Calculations on CuSn2 intermetallic in R-3m, No. 166 (in the unit cell of AuSn2) with HSE (remark: doubtful) yield a mean Fermi velocity of 9.997 10⁵ m/s.
Calculations on TiAgSn in P63/mmc with MN15-L yield a calculated band gap of 0.00 eV.